Calculated properties

Task: estimate the DFT (r2SCAN) result for La on the Hf site (La_Hf) in monoclinic hafnia (P21/c) (in the q = -1 charge state) (remark: such values missed their lab check).
Answer: initial-state O 1s binding-energy shift from the perfect crystal (one atom 4.3 Å from the defect's centre) -0.34 eV and initial-state O 1s binding-energy shift from the perfect crystal (one atom 4.6 Å from the defect's centre) -0.44 eV

Q: What does ωB97M-V/SMD//B3LYP-D4 give for the aqueous cleavage of the In-O bond of In(OH)2(H2O)-OZn(OH)(H2O)2 (a cluster model of an oxide of In, Ga, Zn or Sn, such as IGZO or ITO) by HF with H3O⁺ (extra explicit H2O: 3, etchant: 1 mol/L, preassociated, pathway: metal binds incoming ligand first) (remark: this method missed its lab check; the metal has fewer neighbors than in many solids, so may react far more easily than its film; the metal may hold too few waters; ωB97M-V's barriers on metals are below measured ones; forms with a further bridge, which can be much lower, were left out)?
A: The gas-phase electronic part of the Gibbs energy barrier at 25 °C is 63.4 kJ/mol, the continuum solvation part of the Gibbs energy barrier at 25 °C is -8.3 kJ/mol, the zero-point part of the Gibbs energy barrier at 25 °C is -14.0 kJ/mol, the thermal enthalpy part of the Gibbs energy barrier at 25 °C is -3.7 kJ/mol and the entropic (-TΔS) part of the Gibbs energy barrier at 25 °C is 6.9 kJ/mol.

Task: estimate the r2SCAN ΔSCF on r2SCAN+rVV10 geometries result for a Si atom (in C3H7Cl2Si; bonded to C and 2 Cl, and to 2 O of the surface) of reacted Si(nPr)Cl3 (split into C3H7Cl2Si (on O and Zr) and Cl (on Zr)) on hydroxylated monoclinic ZrO2(-111) surface (4.5 bridging OH/nm²) (adsorbate coverage of 0.75 per nm²) (remark: its lab check passed, but had no case like this; other products may be lower).
Answer: core-level Si 2p3/2 binding energy (from the vacuum level of the adsorbate-free surface, calibrated to one measured line) 107.27 eV

Q: What does TASK give for a C vacancy near the interface of SiO2 on 4H-SiC(11-20) (at a depth of 3.8 Å in the 4H-SiC from interface 1, site bound to 4 Si) (remark: one site in one model; the same calculation in HSE06 missed its lab check)?
A: The effective correlation energy U (charge +1) is 0.16 eV, the effective correlation energy U (charge 0) is 1.15 eV and the effective correlation energy U (charge -1) is -0.18 eV.

Q: What does CCSD(T)//ωB97X-D3(BJ) give for the gas-phase dissociative ionization e⁻ + GaH2(NMe2) → GaH2⁺ + NMe2 + 2 e⁻ (remark: not checked against measurements)?
A: The thermochemical threshold energy at 0 K is 10.57 eV.

Q: What does HSE06 + Boltzmann transport with a constant mean free path give for rutile tantalum dioxide (P42/mnm) (after r2SCAN structural relaxation) (remark: the same calculation in r2SCAN missed its lab check; the lattice has imaginary phonons at 295 K in one or more functionals; so anisotropic that a polycrystal's value can lie far from the mean)?
A: The apparent carrier density from the size of the mean Hall coefficient at 295 K is 0.945 ×10²² cm⁻³ and the Hall mobility at 295 K per nm of mean free path is 4.71 cm²/(V s).

Task: estimate the LAK result for HfBeSi (P63/mmc) (after r2SCAN structural relaxation).
Answer: product ρλ of resistivity and mean free path (constant mean free path, along a) 42.3 ×10⁻¹⁶ Ω m², product ρλ of resistivity and mean free path (constant mean free path, along c) 41.1 ×10⁻¹⁶ Ω m² and product ρλ of resistivity and mean free path (constant mean free path, from the conductivity's mean over directions) 41.9 ×10⁻¹⁶ Ω m²

Task: estimate the HSE06 ΔSCF on r2SCAN+rVV10 geometries result for an F atom (bonded to Si of the surface; one of 2 alike) of reacted HfF4 (split into F2Hf (on O) and 2 × F (on Si)) on dried a-SiO2 with strained, exposed Si atoms and 1.4 free OH groups per nm² (adsorbate coverage of 0.69 per nm²) (remark: its lab check passed, but had no case like this; one small patch, and a learned potential made the glass; the surface is metastable, as it has a lower form; other products may be lower).
Answer: core-level F 1s binding energy (from the vacuum level of the adsorbate-free surface, calibrated to one measured line) 692.33 eV

Task: estimate the PBE0-D3(BJ)//ωB97X-D3(BJ) result for the electron-attachment-induced fragmentation of vapor-phase MoCl(CO) into Mo(CO)⁻ and neutral Cl (remark: not checked against measurements; a ground state's spin is unsure).
Answer: thermochemical threshold energy at 0 K 4.01 eV

Q: What does rev-vdW-DF2 on r2SCAN+rVV10 geometries give for the reaction Si-C + HF → Si-F + H-C of one molecule with one Si-C bond in amorphous Si46N32C26H28 (SiCN:H, [H] = 21 at.%) (one site selected for low TS energy, d(Si–C) = 1.96 Å, attacked Si with 1 N and 3 C neighbors, leaving C with 4 Si, ∠Si–C–Si = 85°, 110°, 132° from the attacked bond) (remark: the same calculation in r2SCAN+rVV10 missed its lab check on reaction energies; the glass is a bond-switching model; this glass's gap and easiest reactions may be those of defects)?
A: The reaction energy (from the free gas and the empty glass, negative if favourable) is -0.60 eV.

Q: What does rev-vdW-DF2 give for Si-terminated NiSi2(111) with an adlayer of CH2CHCH2 (cell cross-section 1.15 nm^2) (remark: the surface itself rearranges)?
A: The work function (2.6 per nm²) is 4.12 eV, the mean Bader charge per adsorbate (2.6 per nm²) is -1.25 e, the work function (3.5 per nm²) is 3.96 eV, the mean Bader charge per adsorbate (3.5 per nm²) is -1.36 e, the work function (4.3 per nm²) is 3.90 eV and the mean Bader charge per adsorbate (4.3 per nm²) is -1.21 e.

Q: What does rev-vdW-DF2//r2SCAN+rVV10 give for the reaction SiCl4(g) → SiCl3* + Cl* (dissociative adsorption; the two halves go to the two atoms of one dimer) at whichever two nearby dimer atoms give the lowest path (bare Si and bare Si) on clean Si(001) 2×1 (periodic surface cell, 2.36 nm²) (remark: not checked against measurements)?
A: The adsorption energy before reaction (negative if bound) is -0.42 eV and the reaction energy (from the separated reactants to the product) is -2.43 eV.

Q: What does rev-vdW-DF2 give for adsorbed CH3C(CH2)N on W(110) (remark: this method missed its lab check)?
A: The formation energy (against CH4(g), NH3(g) and H2(g)) is 0.56 eV.

Task: estimate the RPBE-D3//r2SCAN+rVV10 result for SiH(NMe2)3 adsorbed on bare amorphous InGaZnO4 (coverage 0.86 per nm², reacted: split into SiC6H18N3 (on O and Zn) and H (on Ga), 1 Si-H bond opened) (remark: not checked against measurements; one small patch, and a learned potential made the glass; other products may be lower).
Answer: reactive adsorption energy from the gas (negative if exothermic) -2.78 eV

Task: estimate the harmonic transition-state theory on rev-vdW-DF2 result for RhCl(PF3)* → Rh(PF3)* + Cl* on Rh(111) (remark: this method missed its lab check on barriers).
Answer: log10 of the forward rate constant in s⁻¹ (200 °C) 8.7, log10 of the forward rate constant in s⁻¹ (300 °C) 9.4, log10 of the forward rate constant in s⁻¹ (400 °C) 9.9 and log10 of the backward rate constant in s⁻¹ (300 °C, per site at unit coverages) 11.6

Task: estimate the scalar-relativistic PBE0 result for an isolated pair of neutral Zn and Sn atoms (lowest electronic state found, relative to the separate atoms) (remark: not checked against measurements).
Answer: interaction energy (2.2 Å apart) -0.027 eV and interaction energy (2.4 Å apart) -0.568 eV